Compound & Case & Method & Remark & E_seg (layer 6 → adatom site), negative if favorable [eV] & E_seg(L6→L1, adatom-capped), negative for favourable segregation [eV] & Segregation energy from layer 6 to a threefold site in the outermost layer, negative if favored [eV] & E_seg(6→2), negative = favourable [eV] & Total-energy difference E_3rd layer − E_6th layer [eV] \\
\hline
clean Si(111)-2×2 with adatoms & neutral Bi atom on Si's site, 1.54 nm² cell & HSE06-D3(BJ)//r2SCAN+rVV10 & r2SCAN+rVV10 missed its lab check; the reference's carrier lies at the surface, so it depends on that one's depth & -2.04 & -1.29 & -1.76 & -0.73 & -0.44 \\